Simulation summary

At the GGA-PBEsol level, V diffusion along the Σ7 (21-30)[0001] symmetric tilt grain boundary in hcp Ru (remark: the same calculation in r2SCAN missed its lab check) shows a segregation energy referenced to the solute's lowest-energy site in bulk Ru (negative values favor segregation) of -0.47 eV. At the r2SCAN+rVV10 level, H-adsorbed β-Si3N4(0001) (rearranged, initially bare, 4.0 atoms/nm²) (1.50 nm² cell) (remark: from a provisional projection) shows an ICOHP_avg,before of retained Si–N back bonds for surface Si that ends up bonded to 1 added H of -9.23 eV and an average Si-N back-bond ICOHP after surface modification (unbroken bonds, surface Si with 1 added H) of -7.48 eV. According to HSE06 hybrid DFT, the (N_O–V_O) defect complex in C-type Y2O3 (charge 0, spin 1/2, about C1 symmetry, nucleus: Y with 4 O at 2.20 to 2.34 Å and 1 N at 2.25 Å, 4.25 Å from the atom with the most spin) (remark: hardly checked against measurements for such a metal; the orbital term is left out, and may be large; the isotropic part lacks core polarization) has an yttrium-89 principal hyperfine coupling closest to zero of -32.3 MHz, an intermediate-magnitude principal value of the ⁸⁹Y hyperfine tensor of -32.8 MHz and an yttrium-89 principal hyperfine coupling of greatest magnitude of -42.7 MHz. According to GGA-PBEsol, wurtzite GaN containing 25 at.% chromium relative to total cations (stress-free, one quasi-random Ga36Cr12N48 cell) (remark: not checked against measurements) has a lattice constant a of 3.185 Å and a c-axis length of 5.171 Å. At the r2SCAN+rVV10 level, wurtzite AlN containing 8.33 at.% yttrium relative to total cations ((0001) film at +1% biaxial strain, one quasi-random Al44Y4N48 cell, uniform polarization reversal through the layered hexagonal structure) (remark: not checked against measurements) shows a polarization reversal barrier of 336.8 meV per formula unit and an energy offset of the reversed-polarization state from the starting state, without dopant migration of 0.6 meV per formula unit. According to PBE0-D3(BJ) on r2SCAN+rVV10 geometries, the reaction Ta-O + HBr → Ta-Br + H-O of one molecule with one Ta-O bond in amorphous Ta2O5 network (at one 1.9 Å bond picked as typical, with the attacked Ta bonded to 6 O, and the leaving O to 3 Ta at angles of 125° and 140° to the bond) (remark: the same calculation in r2SCAN+rVV10 missed its lab check on reaction energies; a learned potential made the glass; other bonds change too; the search is unsure in glasses with a metal; the molecule splits at another bond first; the attacked bond doesn't fully break) has a reaction energy ΔE referenced to the isolated molecule and the bare glass, negative if favorable of 2.31 eV. At the ωB97X-D3(BJ) level, the reactant complex of the gas-phase silylation Ru(CH2CHCH2)2(cod) + Si2H6 → Ru(CH2CHCH2)(SiH3)(cod) + SiH3CH2CHCH2 (singlet; cod: 1,5-cyclooctadiene) shows a S − S(separated reactants) at 298 K and 1 bar of -164.1 J/(mol K), a d(Ru–Si) of the additional bond between the reactants of 2.42 Å, an order of the additional ruthenium-silicon bond between the two reacting species from Mayer analysis of 0.76 and a net Hirshfeld charge on the first reactant moiety of 0.31 e. At the r2SCAN meta-GGA level, an O atom (of a hydroxyl; neighbours In at 2.34 Å (which has 6 O), In at 2.37 Å (6 O), In at 2.38 Å (5 O), In at 2.48 Å (6 O); H at 0.983 Å; 0.98 Å from the defect) at interstitial H (charge -1; as a hydroxyl; nearest metals In at 2.4 Å, In at 2.6 Å, In at 2.6 Å, In at 2.9 Å and In at 2.9 Å) in amorphous In2O3 (remark: such values missed their lab check; a learned potential made the glass; it may ionize in a larger cell; metals trap two of the electrons, and in HSE06 such forms are almost never as stable as charge +1; includes a lasting rearrangement of the glass) shows a NQCC C_Q for ¹⁷O of -3.69 MHz and an EFG tensor asymmetry of 0.42. At the r2SCAN on HSE06 geometries level, the (B_Al–B_Al) defect complex in wurtzite AlN (P6_3mc, no. 186) (charge +1, spin 1/2, about C1 symmetry, nucleus: B with 4 N at 1.60 to 1.66 Å, part of the defect, 1.6 Å from the atom with the most spin) shows a boron-11 quadrupole coupling constant (QCC) of -0.28 MHz and a Voronoi spin population of the atom of -0.016 electrons. According to DD-PBE0 on HSE06 geometries, the (Si_C–O_i) defect complex in 4H-SiC (4H polytype, charge -1, spin 1/2, on the hexagonal site of C, about Cs symmetry, nucleus: O with 4 Si at 1.82 to 1.90 Å, part of the defect, 1.82 Å from the atom with the most spin) (remark: this charge is never the stable one) has an isotropic part of the ¹⁷O hyperfine tensor of -79.3 MHz, an anisotropic ¹⁷O hyperfine coupling constant b (A∥ = a + 2b) of -24.0 MHz, a quadrupolar coupling constant χ of oxygen-17 of -4.97 MHz and a Voronoi spin population of the atom of 0.136 electrons. According to HSE06 + transition-state theory with r2SCAN prefactors, F_O in a-Ga2O3 (mean over sites) (remark: a learned potential made the glass; not checked against measurements; a lower hop is often missed; one hop doesn't show how mobile it is) has a log10(rate/s⁻¹) of the lowest-barrier F hop to a new site, q = +1, T = 100 °C of -6.1, a log10(rate/s⁻¹) of the lowest-barrier F hop to a new site, q = +1, T = 250 °C of -0.8 and a log10(rate/s⁻¹) of the lowest-barrier F hop to a new site, q = +1, T = 400 °C of 2.2. According to r2SCAN+rVV10, a freestanding HfO2 membrane with (100) faces and 6 cation layers, derived from the polar oIII polymorph (Pca2_1) (polar axis c, 1×2 cell, bare, doped with 1 Al for Hf and 1 interstitial H per 51 Å² cell, dopants in the middle layers) (remark: not checked against measurements; the doped film is only metastable) has a mean change on doping in the bond vectors of cation layer 1, counted from the surface, mean of both faces of 0.07 Å, a mean change on doping in the bond vectors of cation layer 2, counted from the surface, mean of both faces of 0.13 Å and a mean change on doping in the bond vectors of cation layer 3, counted from the surface, mean of both faces of 0.15 Å. At the r2SCAN ΔSCF on r2SCAN+rVV10 geometries level, a C atom (bonded to H, C and N; 1.2 Å above the adsorbate-free surface's top heavy atom) of intact adsorbed imidazole on (001)-oriented anatase TiO2 after surface hydroxylation (4.7 × 10¹⁴ terminal OH groups/cm²) (coverage 0.78 per nm²) (remark: not checked against measurements; the real surface's full reconstruction is left out) shows a core-level C 1s binding-energy shift (relative to C bonded to H, C and N in gaseous imidazole, 1.37 and 1.37 Å from its heavy neighbours) of 0.30 eV, an initial-state part of the C 1s shift (relative to C bonded to H, C and N in gaseous imidazole, 1.37 and 1.37 Å from its heavy neighbours) of 1.62 eV and a final-state (screening) part of the C 1s shift (relative to C bonded to H, C and N in gaseous imidazole, 1.37 and 1.37 Å from its heavy neighbours) of -1.32 eV. According to rev-vdW-DF2, the surface step CH2C(O)O* + O* → CHC(O)O* + OH* on the (100) face of rhodium has a dTS(C-H), breaking bond of 1.50 Å, a forming H-O bond distance at the TS of 1.16 Å, a magnitude of the imaginary frequency at the transition state in the rigid-slab approximation of 1214 cm-1, a q_ads(TS), net Bader charge of -1.36 e and a ΔZPE‡ (forward) of -0.15 eV. At the ωB97M-V/SMD//B3LYP-D4 level, the transition state in the aqueous oxidation of the Si-Si bond of SiH(SiH3)2-SiH3 (a cluster model of silicon) by H2O2 (no further explicit waters, etchant at 1 mol/L, one-step oxidation; at this point: 2 Si-O bonds form, Si-Si breaks and O-O breaks) shows a Wiberg bond index of the Si–Si bond to the leaving group of 0.92, an IAO atomic charge at the Si centre of 0.00 e, an IAO atomic charge on the departing Si atom of 0.50 e and a WBI(Si–O, forming) of 0.06. At the r2SCAN+rVV10 on rev-vdW-DF2 geometries level, an ordered monolayer of the thiol C12H23F3S (R-SH → RS* + ½ H2, R = 12,12,12-trifluorododecyl) on clean Ni(111) (4.81 molecules per nm², 1 per cell) (remark: not checked against measurements; uncertain by about 0.2 μB) shows a spin moment change Δms of the FM slab on coating of -0.4 μB per molecule. According to PBEsol ΔSCF on r2SCAN+rVV10 geometries, an O atom (in O2; bonded to O, and to Ga of the surface; accepting an H bond from N) of reacted O3 (split into H2NO (with NH2 from the slab, with no bond to the surface) and O2 (on Ga)) on GaN(10-10) fully covered with Ga-NH2 and N-H groups (one NH2 per top Ga, one H per top N) (coverage 1.01 per nm²) (remark: its lab check passed, but had no case like this; other products may be lower) has an O 1s core-level binding energy (CLBE, from the surface's pre-adsorption vacuum level, aligned to one measured peak) of 536.28 eV. According to PBEsol ΔSCF on HSE06 geometries, an O atom (bonded to 3 Al at 1.74 to 1.96 Å; 2.8 Å from the defect's centre; 2.2 Å into the amorphous Al2O3 from the interface) at an O vacancy with added S (charge 0; 0.1 Å into the amorphous Al2O3 from the interface) in a stack of amorphous InGaZn4O7 capped with amorphous Al2O3 (remark: atoms' shifts narrowly missed their lab check; one small model of the interface; includes a wider rearrangement of the stack) has an O 1s binding energy shift with respect to the same atom without the defect of -0.52 eV, an initial-state term of ΔEB(O 1s) relative to the same atom in the defect-free model of -0.57 eV and a ΔEB^final(O 1s), screening term only, vs. the same atom without the defect of 0.05 eV. According to DD-RSH-CAM + a hydrogenic model with r2SCAN's band mass, vanadium (V, which isn't a vacancy) on Mo's site in 3R-MoS2 (R3m) (remark: less sure for a partly filled d or f shell; this method missed its lab check) has a (0/-1) level relative to the valence band maximum of 0.08 eV and a (0/-1) level's depth below the conduction band minimum of 1.24 eV. At the r2SCAN meta-GGA level, the 10 non-hydroxyl O atoms (those within 4 Å of the defect) at interstitial H (charge -1; as a hydroxyl; nearest metals Zn at 2.5 Å, In at 2.5 Å, Zn at 2.5 Å, Zn at 2.6 Å and In at 2.7 Å) in amorphous In-Ga-Zn oxide (In:Ga:Zn = 2:1:3) (remark: not checked against measurements; a learned potential made the glass; it may ionize in a larger cell; metals trap two of the electrons, and in HSE06 such forms are almost never as stable as charge +1; without the cell's charged background, about 0.2 eV higher per unit of positive charge) shows an initial-state contribution to the mean oxygen 1s binding-energy shift from the same atoms in the absence of the defect of -0.12 eV. At the PBEsol on HSE06 geometries level, the (Sr_Hf–Y_Hf) defect complex in ferroelectric orthorhombic HfO2 (charge 0, spin 1/2, about C1 symmetry, nucleus: O with 2 Hf at 2.10 to 2.12 Å, 1 O at 2.33 Å and 1 Sr at 2.47 Å, with the most spin) (remark: a lower, rearranged state exists; the electron may be partly the host's own) shows an isotropic part of the ¹⁷O hyperfine tensor of -27.6 MHz, an anisotropic ¹⁷O hyperfine coupling constant b (A∥ = a + 2b) of -80.5 MHz, a quadrupolar coupling constant χ of oxygen-17 of -8.28 MHz and a Voronoi spin population of the atom of 0.528 electrons. At the DFT-LDA level, GdScO3 (perovskite) ((111) film at +2% biaxial strain, space group P21/c, pseudocubic axes a ≤ b ≤ c, single domain at 0 K and fixed strain) (remark: not checked against measurements) shows a lowest principal static k-value of 21.1, an intermediate principal static dielectric constant of 24.2 and a largest principal static dielectric constant of 28.0. At the HSE06+D3(BJ) level, V_O near the a-SiO2/1L-MoS2 interface (1.8 Å into the amorphous SiO2 from interface 1, at a site bonded to 2 Si) (remark: one site in one model; a metastable level; includes a wider rearrangement of the stack; not converged with the cell's size; this method missed its lab check; includes rebonding) shows a mass-weighted structural difference between the equilibrium geometries in charge states +2 and +1 of 7.8 amu^½ Å. At the RPBE + defect scattering theory level, one added atom of chlorine in cubic CoSi2 (Fm-3m, no. 225) (having taken the site of one Co, which it pushed off) (remark: not checked against measurements; less reliable, as a host atom has left its site; probably only metastable against splitting into two defects) shows a Δρ0/c in the dilute limit of 22.4 μΩ cm per at.%. According to DFT-LDA, polar orthorhombic (Pca21) HfO2 with Gd on 6.25% of the cation sites and compensating vacancies on 1.56% of the O sites ((001) film at -2% biaxial strain, one quasi-random Hf30Gd2O63 cell, uniform polarization reversal through the tetragonal structure) (remark: the same calculation in r2SCAN+rVV10 missed its lab check; real films switch at far lower fields) has an Ec,int from the path's maximum slope, forward direction of 14.4 MV/cm and an intrinsic coercive field from the maximum slope of the switching path, backward of 8.6 MV/cm. According to ωB97M-V/SMD//B3LYP-D4, Sc-O bond breaking by OH⁻(aq) in Sc2O3 modeled as a Sc(OH)2(H2O)-OSc(OH)2(H2O) cluster (3 further explicit waters, etchant at 1 mol/L, hydrolysis) (remark: this method missed its lab check; includes the metal's uptake of water; the metal may hold too few waters; forms with a further bridge, which can be much lower, were left out) has an electronic energy of the Sc–O bond-breaking TS with respect to the isolated reactants of -139.7 kJ mol⁻¹ and an electronic energy of the post-reaction complex with respect to the separated reactants of -150.4 kJ mol⁻¹. At the GGA-PBEsol level, the band of the bend of CH bonded to two C and Ru (mixed with the C-C stretch of CH bonded to two C and Ru; the 2nd highest in wavenumber of 5 such; 2 modes per cell) at the reacting site after the step O-H* + Ru(EtCp)2 → O-Ru(EtCp)* + EtCpH on hydroxylated (0001) surface of α-Al2O3 at a bridging OH coverage of 15.3 nm⁻² (1.4 nm² cell) (remark: not checked against measurements; the product may have lower forms) shows an IR intensity per cell from the dynamic dipole normal to the surface of 1.9 km/mol. At the r2SCAN meta-GGA level, cubic InAs (F-43m, no. 216) (under a constant hydrostatic pressure of 8 GPa, in tension along [111], other stresses relaxed, stress and strain counted from the hydrostatic state) shows a true stress at 30% tensile strain of 18.3 GPa. According to r2SCAN on r2SCAN+rVV10 geometries, an I atom (bonded to Hf) of intact adsorbed HfI4 on amorphous Si2N2O surface with NH2, OH and NH densities of 1.7, 3.4 and 3.4 nm⁻², respectively (coverage 0.85 per nm²) (remark: one small patch, and a learned potential made the glass; the surface is metastable, as it has a lower form; a bond of the surface opens) has a Bader charge on I in the ground state of -0.56 e, a final-state Bader charge of I, including the core-hole charge of 0.12 e and a Bader electrons gained by the adsorbate upon core-hole creation (overestimates the charge transfer) of 0.14. According to r2SCAN meta-GGA, lead on the silicon site at the undissociated screw dislocation in cubic Si (Fd-3m, no. 227) (Burgers vector 1/2⟨110⟩, line along ⟨110⟩, core structure: glide set, reconstructed with a double period, one defect per 15.4 Å of line) (remark: this method missed its lab check) has an Eb to the dislocation (q = 0, Eb > 0 attractive) of 0.42 eV. At the PBEsol ΔSCF on r2SCAN geometries level, an O atom (bonded to 1 Si at 1.65 Å, 1 Zr at 2.11 Å and 1 Hf at 2.12 Å; bonded to the added Si; 3.8 Å into the orthorhombic Hf0.5Zr0.5O2 from the electrode's outer plane that the polarization points away from) at Si on Zr's site (3.2 Å into the orthorhombic Hf0.5Zr0.5O2 from the electrode's outer plane that the polarization points away from) in a stack of o-phase Hf0.5Zr0.5O2 MIM stack (TiN(111) electrodes, O excess of 5.6 atoms nm⁻²) (remark: atoms' shifts narrowly missed their lab check; one small model of the interface; the oxide has a head-to-head domain wall; the shift's zero is unsure by a few tenths of an eV) shows a chemical shift of the O 1s line relative to its mean in defect-free orthorhombic Hf0.5Zr0.5O2 3 to 5.5 Å from the metal of 0.40 eV, an initial-state part of the O 1s shift (relative to the mean line 3 to 5.5 Å from the metal in the orthorhombic Hf0.5Zr0.5O2 without the defect) of -0.21 eV and a final-state (screening) part of the O 1s shift (relative to the mean line 3 to 5.5 Å from the metal in the orthorhombic Hf0.5Zr0.5O2 without the defect) of 0.61 eV. According to r2SCAN meta-GGA, an O atom (bonded to 2 In and 2 Zn; 3.86 Å from the defect) at an O vacancy holding two H (charge 0; as two H on metals; the missing O was bonded to 3 In and 1 Zn; nearest metals Zn at 1.9 Å, In at 2.1 Å, In at 2.2 Å, In at 2.8 Å and In at 3.0 Å) in In-Zn-O in the amorphous phase (In:Zn at. ratio 1:1) (remark: not checked against measurements; a learned potential made the glass; with the core hole its sign may differ) has an O 1s XPS binding energy shift (initial-state approximation) referenced to the mean of all O sites in the defect-free film of -0.42 eV and an initial-state chemical shift of the O 1s XPS binding energy from the same atom's defect-free value of -0.03 eV.